Calculated properties

Formula & Space group & System & Theory & Remark & Result \\
\hline
α-cristobalite SiO$_2$(101) with a single-silanol density of 4.9 nm⁻² & - & reaction O-GeCl3* + H2O → O-GeCl2(OH)* + HCl (co-reactant's ligand exchange; following O-H* + GeCl4 → O-GeCl3* + HCl; the grafted Ge is bonded to one O of the surface), simulation cell of area 1.63 nm² & transition-state theory on HSE06-D3(BJ)//r2SCAN+rVV10 with a CCSD(T) cluster correction & r2SCAN+rVV10 missed its lab check on barriers & log10 surface reaction rate constant (s⁻¹, from the adsorbed state, 300 °C) 2.1; log10 surface reaction rate constant (s⁻¹, from the adsorbed state, 400 °C) 3.4 \\
amorphous mixed oxide of indium, gallium and zinc in the atomic proportions 3:1:1 & - & O atom (of a hydroxyl; neighbours Ga at 1.93 Å (which has 5 O), Ga at 2.11 Å (6 O), In at 2.62 Å (6 O); H at 0.982 Å; 0.98 Å from the defect) at interstitial H (charge +1; as a hydroxyl; nearest metals Ga at 2.4 Å, In at 2.6 Å, Ga at 2.6 Å, In at 2.9 Å and In at 2.9 Å), 1 eV broadening, energies calibrated against the measured ZnO peak & r2SCAN with a full core hole & not checked against measurements; a learned potential made the glass & maximum cross section σ$_{max}$ of the sole O K-edge absorption peak 1.22 Mb \\
Si & - & Ge$_{\mathrm{Si}}$–S$_{\mathrm{Si}}$ pair, charge +1, spin 1/2, about C3v symmetry, nucleus: Si with 1 S at 2.34 Å and 3 Si at 2.34 to 2.37 Å, 4.19 Å from the atom with the most spin, mean of 3 alike & PBEsol on HSE06 geometries & the isotropic part lacks core polarization & A$_{iso}$(²⁹Si) -4.84 MHz; anisotropic ²⁹Si hyperfine constant b (A∥ = a + 2b) -5.01 MHz \\
PtAl$_2$ & No. 225 & N$_{\mathrm{i}}$, alternative low-energy N site with 4 Al neighbours, off-lattice Pt relaxation, 0.94 Å from the closest ideal Pt position & r2SCAN meta-GGA & - & QTAIM atomic charge q(N) -2.40 e; N Bader volume 18.6 Å^3 \\
4H-SiC & P63mc & Sc on Si's site next to Si on C's site, in its lowest form at each charge & DD-r2SCAN & not checked against measurements & relaxation volume in charge state +1 with the Fermi level at the valence band maximum 17.8 Å^3; relaxation volume at charge +1, Fermi level at the bottom of the conduction band 18.3 Å^3; rate of change of the formation energy with equibiaxial tensile strain in (001), charge +1, Fermi level at the top of the valence band -437 meV/%; lowest slope of formation energy vs. tensile strain among defect orientations, uniaxial stress along [100], charge +1, Fermi level at the valence band maximum -298 meV/%; maximum strain derivative of the defect formation energy over orientations, uniaxial tension along [100], charge state +1, Fermi level at the VBM -38 meV/% \\
hydroxyl-terminated wurtzite ZnO(0001) with bridging OH at a surface density of 5.6 nm⁻² & - & surface O atom (bonded to H and 2 Zn; accepting an H bond from O; 0.2 Å above the adsorbate-free surface's top heavy atom; one of 2 alike) beside reacted GaEt3 (split into C4H10Ga (on O) and C2H5 (on Zn)), surface coverage 0.92 nm⁻² & r2SCAN ΔSCF on r2SCAN+rVV10 geometries & its lab check passed, but had no case like this; the slab has an unscreened polarization field; other products may be lower & final-state contribution to the O 1s core-level shift relative to the substrate peak 1.01 eV \\
Cr at the (10-11)[1-210] symmetric tilt grain boundary in hcp Ru & - & most stable site, one solute atom per 0.66 nm² & r2SCAN meta-GGA & - & closest Cr-Ru separation at the solute atom 2.47 Å; net Bader charge of the Cr solute 0.83 e; Hirshfeld-partitioned magnetic moment of solute Cr 1.45 μ_B; site volume of the Cr solute from Voronoi tessellation 12.7 Å^3 \\
ferroelectric Pca2_1 Hf$_{0.5}$Zr$_{0.5}$O$_2$(001) film sandwiched between W(110) electrodes under short-circuit conditions & - & 8 cation planes thick, ordered alloy, bcc W strained to fit the film, abrupt single-domain model, polarization counted from cubic fluorite, with Mo in place of all the outermost cations and 1 O added for each outermost cation at its top interface, polarized toward the top interface, planes counted from the interface that the polarization points away from & r2SCAN+rVV10 & not checked against measurements & layer-averaged cation Bader charge (cation layer 1) 2.45 e; layer-averaged cation Bader charge (cation layer 2) 2.67 e; layer-averaged cation Bader charge (cation layer 3) 2.67 e; layer-averaged cation Bader charge (cation layer 4) 2.67 e; layer-averaged cation Bader charge (cation layer 5) 2.67 e; layer-averaged cation Bader charge (cation layer 6) 2.67 e \\
amorphous InGaZnO$_4$ with 6.9 OH groups/nm² & - & surface Zn atom (bonded to 4 O; 2.6 Å below the adsorbate-free surface's top heavy atom) beside the adsorbed product of the step O-H* + O-ZrCl3* → (O)2ZrCl2* + HCl (earlier: ZrCl4 binds at O-H and loses Cl as HCl), surface coverage 0.86 nm⁻² & r2SCAN on r2SCAN+rVV10 geometries & one small patch, and a learned potential made the glass; the surface is metastable, as it has a lower form; the product may have lower forms & Zn Bader charge (ground state) 1.31 e; atoms-in-molecules (AIM) charge on Zn with the core vacancy present and its charge counted 1.90 e \\
cubic Sc2O3 & Ia-3 & La migration by the interstitial mechanism, path: the lowest for long-range travel, charge +3 & HSE06 hybrid DFT & a rival form or path lies close; not checked against measurements & migration volume ΔV$_m$ = ∂E$_m$/∂P 7.4 Å^3; minimum ∂E$_m$/∂ε$_{biax}$ over orientations, (001) plane, tensile strain positive -177 meV/%; dE_m/dε for in-plane biaxial strain, (001) plane (ε > 0 in tension, max. over orientations) -52 meV/%; minimum strain derivative of the migration barrier over orientations, uniaxial stress along [110] (tensile strain positive) -84 meV/%; largest (most positive) strain coefficient of the migration energy among orientations, under uniaxial tension along [110] 18 meV/% \\
GaAs & - & Se$_{\mathrm{As}}$–H$_{\mathrm{i}}$ pair, charge +1, spin 1/2, about C3v symmetry, nucleus: Se with 1 H at 1.76 Å and 3 Ga at 2.52 to 2.53 Å, part of the defect and with the most spin & PBEsol on HSE06 geometries & this charge is never the stable one; the isotropic part lacks core polarization; in a test radical the isotropic part was over 25% off the all-electron value & isotropic ⁷⁷Se hyperfine coupling constant 252 MHz; uniaxial hyperfine parameter (A∥ − A$_{iso}$)/2 of selenium-77 170 MHz \\
second transition state in the aqueous cleavage of the Si-N bond of Si(CH3)(OH)2-NHSiH3 (a cluster model of SiCN) by HF with HCl & - & 3 further explicit waters, etchant at 1 mol/L, its parts already together, associative path; at this point: Si-N breaks & B3LYP-D4/C-PCM & - & distance between the central Si and the leaving N 2.494 Å; magnitude of the imaginary vibrational frequency 106 cm⁻¹ \\
gas-phase reaction Rh(C5H4CH3)(C6H8) + CH$_3$SH → Rh(CH$_3$S)(C6H8) + C5H5CH3 & - & MeCpH: 1-methylcyclopentadiene, chd: 1,3-cyclohexadiene & ωB97M-V//ωB97X-D3(BJ) & this method missed its lab check on transition metals' reaction enthalpies & reaction enthalpy ΔH$_r$ (298 K) 127.0 kJ/mol; reaction Gibbs free energy (T = 100 °C, p = 1 bar) 119.6 kJ/mol; reaction Gibbs free energy (T = 200 °C, p = 1 bar) 117.7 kJ/mol; reaction Gibbs free energy (T = 300 °C, p = 1 bar) 115.8 kJ/mol; reaction Gibbs free energy (T = 400 °C, p = 1 bar) 114.1 kJ/mol \\
Sc/P co-substituted Pca2₁ Hf$_{0.5}$Zr$_{0.5}$O$_2$ (Sc on 9.38% of cation sites, P on 9.38% of cation sites) & - & stress-free, Hf$_{13}$Zr$_{13}$Sc$_3$P$_3$O$_{64}$ SQS supercell, one configuration & r2SCAN+rVV10 & - & effective coordination number around Sc 6.0; mean bond length at Sc sites 2.134 Å; effective coordination number around Hf 6.1; mean bond length at Hf sites 2.104 Å; effective coordination number around Zr 6.4; mean bond length at Zr sites 2.131 Å \\
α-AlF3(01-12) at its sixfold site & - & reaction Al* + F* + NH3(g) → Al(NH2)* + HF(g) at a top Al atom (originally bonded to 6 F), 1.92 nm² cell & r2SCAN+rVV10 & not checked against measurements & ΔE of ligand uptake 0.50 eV \\
HCl-covered tetragonal SrTiO$_3$(001), TiO$_2$-terminated, at 2.5 HCl per nm², starting from the bare surface & - & reaction HCl(g) → HCl(surface, split or whole), cell area 1.21 nm² & rev-vdW-DF2//r2SCAN+rVV10 & not checked against measurements & integral reaction energy at this coverage, averaged from zero coverage -1.62 eV; average ΔE of reaction over the coverage range from 0.8 per nm² to the present coverage -1.57 eV \\
splitting of surface-bound CH$_3$C(CH$_2$)N into surface-bound CH$_2$C(CH$_2$)N and one hydrogen adatom on the nickel/silicon-terminated (010) face of NiSi (b the shortest axis, c the longest) & - & - & harmonic transition-state theory on optB88-vdW//rev-vdW-DF2 & the same calculation in rev-vdW-DF2 missed its lab check on barriers & log10 of the forward rate constant in s⁻¹ at 200 °C 5.4; log10 of the forward rate constant in s⁻¹ at 300 °C 6.6; log10 of the forward rate constant in s⁻¹ at 400 °C 7.5; lg(k$_{rev}$/s⁻¹) at 300 °C, site-normalised, unit coverages 5.6 \\
TaN & No. 187 & cleavage fracture on a (10$\bar{1}$0) plane decorated with Pt_Ta substitutional defects, WC-type lattice, Pt density 2.95 nm⁻² or 1 in 4 primitive plane cells, charge-neutral cell, cut between atomic layers 1.70 Å apart, exposing N on one side and Ta on the other & PBEsol on rescaled r2SCAN geometries & not checked against measurements; may be of another magnetic state & change in the work of rigid separation from the pure host value, per platinum atom -4.22 eV; maximum traction under rigid separation (estimated at the r2SCAN peak-traction opening) 43.0 GPa; relative change in peak traction compared with the pure crystal, estimated at the r2SCAN peak opening -31.6 % \\
GaN & - & Ca$_{\mathrm{Ga}}$–Fe$_{\mathrm{Ga}}$ pair, charge +1, spin 5/2, about Cs symmetry, nucleus: Ca with 4 N at 2.20 to 2.31 Å, part of the defect, 3.2 Å from the atom with the most spin & HSE06 hybrid DFT & the ground state is unsure; the isotropic part lacks core polarization & A$_{iso}$(⁴³Ca) -3.27 MHz; anisotropic ⁴³Ca hyperfine constant b (A∥ = a + 2b) -1.35 MHz \\
amorphous mixed oxide of indium, gallium and zinc in the atomic proportions 2:1:2 & - & O atom (neighbours Ga at 1.81 Å (which has 4 O), Zn at 2.01 Å (3 O), In at 2.43 Å (6 O), In at 2.51 Å (6 O); 3.15 Å from the defect) at an O vacancy (charge 0; the missing O was bonded to 3 In and 1 Zn; nearest metals In at 1.7 Å, Zn at 1.8 Å, In at 2.1 Å, In at 2.6 Å and Zn at 3.5 Å), 1 eV broadening, energies calibrated against the measured ZnO peak & r2SCAN with half a core hole & such values missed their lab check; a learned potential made the glass & O K-edge XANES onset energy at σ = 0.25 Mb 531.78 eV; center of mass of the O K-edge XAS spectrum between 528 and 548 eV 538.43 eV; energy position of peak 1 of 2 in the O K-edge X-ray absorption near-edge structure 534.3 eV; energy of the 2nd of 2 peaks in the O K-edge XANES 539.0 eV \\
a-In-Zn-O (cation ratio In:Zn = 2:1) & - & O atom (bonded to 3 In; to 3 In and 1 Zn without the defect; 3.84 Å from the defect) at interstitial H (charge -1; as a hydroxyl; nearest metals In at 2.4 Å, In at 2.7 Å, In at 2.7 Å, In at 2.8 Å and Zn at 2.8 Å) & r2SCAN meta-GGA & not checked against measurements; a learned potential made the glass; the structure isn't a minimum in HSE06; it may ionize in a larger cell; metals trap two of the electrons, and in HSE06 such forms are almost never as stable as charge +1; without the cell's charged background, about 0.2 eV higher per unit of positive charge; with the core hole its sign may differ & O 1s BE shift (initial state only) vs. mean O BE of the defect-free film -0.44 eV; initial-state contribution to the O 1s binding energy shift, referenced to the same atom with no defect present -0.10 eV \\
bare InP(110) & - & Si atom (in Cl3Si; bonded to 3 Cl, and to P of the surface) of the adsorbed product of the step Si2Cl6 → SiCl3* + SiCl3* (SiCl3 = trichlorosilyl), coverage 0.68 per nm² & r2SCAN ΔSCF on r2SCAN+rVV10 geometries & its lab check passed, but had no case like this; the product may have lower forms & Si 2p3/2 binding energy (referenced to the vacuum level of the adsorbate-free surface, calibrated to one measured line) 107.94 eV \\
zircon-type HfSiO$_4$ & - & B$_{\mathrm{Si}}$–H$_{\mathrm{i}}$ pair, charge -1, spin 1/2, about C1 symmetry, nucleus: B with 3 O at 1.44 to 1.48 Å, part of the defect and with the most spin & DD-PBE0 on HSE06 geometries & this charge is never the stable one & ¹¹B isotropic HFCC 224 MHz; b(¹¹B) (A∥ = a + 2b) 29.4 MHz; ¹¹B nuclear quadrupole coupling eQV_zz/h -0.54 MHz; spin density integrated over the atom's Voronoi cell 0.438 electrons \\
perovskite-structured NaTaO$_3$ & - & monodomain P21/c phase under (111) epitaxial strain of +2%, referred to pseudocubic axes a ≤ b ≤ c, fixed-strain response at 0 K & DFT (PBEsol) & the same calculation in r2SCAN+rVV10 missed its lab check; a very soft mode makes the permittivity uncertain normal to the film; the soft mode is very sensitive to the pseudopotentials & smallest principal static dielectric constant ε$_s$,min 230; median eigenvalue of the static permittivity tensor ε$_s$ 670; static relative permittivity ε$_r$ (maximum principal value) 790 \\